silanol-terminated SiO2 (α-cristobalite, (101) face) with 4.9 single ≡Si–OH sites per nm², C atom (in C11H13Hf; bonded to H, 2 C and Hf; one of 10 alike) of the adsorbed product of the step O-H* + HfCp2Me2 → O-Hf(C5H5)2Me* + CH4, 0.61 nm⁻² coverage | r2SCAN ΔSCF on r2SCAN+rVV10 geometries (remark: its lab check passed, but had no case like this; the product may have lower forms) | C 1s core-electron binding energy (CEBE) from the adsorbate-free substrate's vacuum level on a scale anchored to one measured line: 290.17 eV
bare Ir(111), C atom (bonded to 2 H and C, and to Ir of the surface; one of 2 alike) of intact adsorbed C2H4, coverage 0.98 per nm² | r2SCAN ΔSCF on r2SCAN+rVV10 geometries | C 1s core-level binding energy relative to E_F (calibrated against one experimental peak): 282.95 eV
Cl-terminated Si(100)-(2×1) (one Cl per dimer atom), C atom (in C3H6O2; bonded to 2 H and 2 C) of reacted EtCOOH (inserted into a surface Si-Si bond), 0.85 nm⁻² coverage | PBEsol ΔSCF on r2SCAN+rVV10 geometries (remark: other products may be lower) | C 1s core-electron binding energy (CEBE) from the adsorbate-free substrate's vacuum level on a scale anchored to one measured line: 290.19 eV
pristine tungsten (110) substrate, C atom (in C4H10AlO; bonded to H, O and 2 C) of reacted AlMe2(OiPr) (split into C4H10AlO (on W) and CH3 (on W)), 0.88 nm⁻² coverage | r2SCAN ΔSCF on r2SCAN+rVV10 geometries (remark: its lab check passed, but had no case like this; other products may be lower) | C 1s core-level binding energy relative to E_F (calibrated against one experimental peak): 286.60 eV
hydroxylated monoclinic HfO2(-111), with 2.3 terminal OH and 2.3 bridging OH per nm², C atom (bonded to 3 H and C; one of 2 alike) of intact adsorbed Hf(MeCp)2Me(OMe), coverage 0.76 per nm² | r2SCAN ΔSCF on r2SCAN+rVV10 geometries (remark: its lab check passed, but had no case like this) | C 1s core-electron binding energy (CEBE) from the adsorbate-free substrate's vacuum level on a scale anchored to one measured line: 289.80 eV
amorphous Si3N4 with 4.3 NH2 and 4.3 NH per nm², C atom (in C2H4; bonded to 2 H and C, and to N of the surface) of reacted C2H4 (inserted into a surface Si-N bond), coverage 0.86 per nm² | r2SCAN ΔSCF on r2SCAN+rVV10 geometries (remark: its lab check passed, but had no case like this; one small patch, and a learned potential made the glass; the surface is metastable, as it has a lower form; other products may be lower) | C 1s core-electron binding energy (CEBE) from the adsorbate-free substrate's vacuum level on a scale anchored to one measured line: 289.04 eV
Mo(110) slab with a p(2×1) array of O adatoms in threefold-coordinated hollows (½ monolayer), C atom (bonded to 2 H, O and C) of intact adsorbed EtOH, 0.89 nm⁻² coverage | PBEsol ΔSCF on r2SCAN+rVV10 geometries | C 1s core-level binding energy relative to E_F (calibrated against one experimental peak): 286.72 eV
(2×2)-O/Ru(0001) (0.25 ML, hcp hollow), C atom (bonded to 3 H and S) of intact adsorbed MeSH, 0.99 nm⁻² coverage | r2SCAN ΔSCF on r2SCAN+rVV10 geometries (remark: its lab check passed, but had no case like this) | C 1s core-level binding energy relative to E_F (calibrated against one experimental peak): 284.84 eV
hydroxylated α-Al2O3(0001) termination with 15.3 μ-OH/nm², C atom (in C4H10Ga; bonded to 3 H and C; one of 2 alike) of the adsorbed product of the step O-H* + GaEt3 → O-GaEt2* + C2H6, 0.73 nm⁻² coverage | HSE06 ΔSCF on r2SCAN+rVV10 geometries (remark: its lab check passed, but had no case like this; the product may have lower forms) | C 1s core-electron binding energy (CEBE) from the adsorbate-free substrate's vacuum level on a scale anchored to one measured line: 288.75 eV
bare (100) face of TiN, C atom (bonded to H, O and C, and to Ti of the surface) of intact adsorbed butanal, 0.86 nm⁻² coverage | r2SCAN ΔSCF on r2SCAN+rVV10 geometries (remark: its lab check passed, but had no case like this) | C 1s core-level binding energy relative to E_F (calibrated against one experimental peak): 284.53 eV
amorphous InGaZnO4 with a surface OH density of 6.9 nm⁻², C atom (in a molecule with no bond to the surface; bonded to 3 H and N; one of 2 alike) of intact adsorbed SiMe3(NMe2), 0.86 nm⁻² coverage | HSE06 ΔSCF on r2SCAN+rVV10 geometries (remark: its lab check passed, but had no case like this; one small patch, and a learned potential made the glass; the surface is metastable, as it has a lower form) | C 1s core-electron binding energy (CEBE) from the adsorbate-free substrate's vacuum level on a scale anchored to one measured line: 290.59 eV
bare Co(0001), C atom (in C2H5; bonded to 2 H and C, and to 3 Co of the surface) of reacted GaEt3 (split into C4H10Ga (on Co) and C2H5 (on Co)), coverage 1.19 per nm² | r2SCAN ΔSCF on r2SCAN+rVV10 geometries (remark: its lab check passed, but had no case like this; other products may be lower) | C 1s core-level binding energy relative to E_F (calibrated against one experimental peak): 283.90 eV